Q: What does r2SCAN+rVV10 give for a surface Mo atom (bonded to 10 Mo, and to C and O of the adsorbate; 0.1 Å above the adsorbate-free surface's top heavy atom) beside intact adsorbed tBuCOOH on pristine molybdenum (110) substrate (θ = 0.89 nm⁻²)?
A: The Mo-Mo bond length (min) is 2.69 Å, the maximum bond distance r<sub>max</sub>(Mo–Mo) is 3.22 Å, the r(Mo_surf–C_ads) is 2.17 Å and the r(Mo_surf–O_ads) is 2.32 Å.